First-principles data

| Crystal | Space group | Case | Functional | Remark | Bulk resistivity at room temperature [μΩ-cm] | experiment |
|---|---|---|---|---|---|---|
| orthorhombic Ti2ZrWN4 | Pmm2 | - | r2SCAN | - | 50.8 | - |
| cubic PdZr3 | Pm-3n | - | r2SCAN | doubtful | 94.3 | - |
| Sc2HfSe4 | Cmmm | - | PBEsol | - | 48.4 | - |
| TiNi2Ge | P63/mmc | - | PBEsol | - | 36.8 | - |
| LaAg2Al3 | P6/mmm | on the lattice of LaPd2Al3 | r2SCAN | - | 14.9 | - |
| tetragonal CoHf4Si | I422 | fixed Ta4CoSi cell | PBEsol | - | 76.3 | - |
| tetragonal AlPdBaSi2 | I-4m2 | fixed CaPdAlSi2 cell | r2SCAN | - | 15.3 | - |
| orthorhombic NiSbSe | Pmn21 | - | r2SCAN | - | 24.2 | - |
| trigonal Zn2Pd4Mg3 | P-3m1 | - | r2SCAN | - | 9.1 | - |
| hexagonal Ni3Pd3Ge2Si | P-62m | - | r2SCAN | - | 16.9 | - |
| orthorhombic Ru2W2NbTa3 | Pmm2 | - | PBEsol | - | 15.4 | - |
| trigonal NbTiZr2N4 | P3m1 | - | PBEsol | - | 30.2 | - |
| orthorhombic Ga2LaSr | Amm2 | - | PBEsol | - | 132.5 | - |
| Ta2CAs | R3m | - | PBEsol | - | 19.9 | - |
| monoclinic W3Ta2Mo | P2/m | - | PBEsol | - | 4.6 | - |
| cubic NiRhScY | F-43m | - | PBEsol | - | 9.0 | - |
| hexagonal Be | P63/mmc | shear strain of +1.8% between the [0001] and [11-20] directions | r2SCAN | - | 3.3 | unstrained Be (α hcp, P63/mmc): resistivity = 4 μΩ cm (293 K) |
| trigonal Sn2MoSc3N2 | P3m1 | - | r2SCAN | - | 34.3 | - |
| hexagonal Ta3B2S | P63/mmc | - | r2SCAN | - | 22.9 | - |
| orthorhombic W2Ti2CN | Imm2 | - | PBEsol | - | 42.3 | - |
| rhombohedral Cu3Ca | R-3m | - | PBEsol | - | 8.3 | - |
| WTi2C3 | Cm | - | PBEsol | - | 152.7 | - |
| tetragonal AgCuZr | P4/nmm | - | r2SCAN | - | 29.0 | - |
| tetragonal AuPt2Ru | P4/mmm | - | PBEsol | - | 13.0 | - |
| rhombohedral Pd2In2AuSb | R-3m | - | PBEsol | - | 31.8 | - |
| hexagonal BaSi2 | P63mc | - | PBEsol | doubtful | 60.4 | - |
| tetragonal SnAg2Au | I-4m2 | - | r2SCAN | - | 11.7 | - |
| BaSrTiNbO6 | F-43m | - | PBEsol | - | 14.7 | - |
| tetragonal RuTa | P4/nmm | - | r2SCAN | - | 30.8 | - |
| tetragonal InCuHf2 | P4/mmm | - | PBEsol | - | 41.7 | - |
| tetragonal PtAg2BaSi | I4mm | - | PBEsol | - | 33.0 | - |
| trigonal Cu2LaBaSb2 | P-3m1 | - | PBEsol | - | 93.6 | - |